Simulation summary

formula; system; theory; remark; potential energy U, with U = 0 for the slab at rest and the projectile infinitely far away [eV]
clean Si(100)-p(2×2) with buckled dimers; one impact of a neutral 12 eV H atom, incident along the normal, on a line that passes 1.79 Å from Si at the top and 0.84 Å from Si 1.4 Å below the top, slab at 0 K, at the moment of the greatest force on the projectile; PBEsol on r2SCAN geometries; "not checked against measurements; one trajectory, not a mean"; 2.20
bare monoclinic HfO2(-111); one impact of a neutral 50 eV Ar atom, incident at 75° from the normal, on a line that passes 1.67 Å from Hf 0.9 Å below the top and 1.94 Å from O 0.4 Å below the top, slab at 0 K, at the moment of the greatest force on the projectile; PBEsol on r2SCAN geometries; "not checked against measurements; one trajectory, not a mean"; 5.46
molybdenum (110) with 0.5 monolayer of adsorbed oxygen in threefold hollow sites, forming a (2×1) superstructure; one impact of a neutral 50 eV Ar atom, incident along the normal, aimed at a point 0.1 Å from the highest Mo atom, on a line that passes 1.77 Å from O 1.1 Å above the top and 1.78 Å from O 1.1 Å above the top, slab at 0 K, at the moment of the greatest force on the projectile; r2SCAN+rVV10 on r2SCAN geometries; "not checked against measurements; one trajectory, not a mean"; 34.68
rearranged amorphous Si3N4 with F and NH; one impact of a neutral 25 eV Ne atom, incident along the normal, on a line that passes 1.77 Å from H 0.7 Å above the top and 1.30 Å from N at the top, slab at 0 K, at the moment of the greatest force on the projectile; r2SCAN+rVV10 on r2SCAN geometries; "not checked against measurements; one trajectory, not a mean; a learned potential made the glass"; 12.78
bare Si0.5Ge0.5(100), with buckled dimers (p(2×2)); one impact of a neutral 35 eV Ar atom, incident along the normal, aimed at a point 0.1 Å from the highest atom, which is Ge, on a line that passes 0.09 Å from Ge at the top and 1.84 Å from Ge 1.7 Å below the top, slab at 0 K, at the moment of the greatest force on the projectile; PBEsol on r2SCAN geometries; "not checked against measurements; one trajectory, not a mean"; 21.43